Simulation summary

formula  symmetry  case  functional  remark  surface energy relative to the bulk and H2 molecules [J/m²]
Ge (110) surface  Ia-3, #206  4.9 Å film, hydrogen-capped  PET-MAD-S 1.6 (machine-learned potential)  -  0.423
zinc-blende Si0.5Ge0.5 (110) surface  -  11.9 Å film, hydrogen-capped  WC  doubtful: it includes the strain energy of another functional's geometry  0.251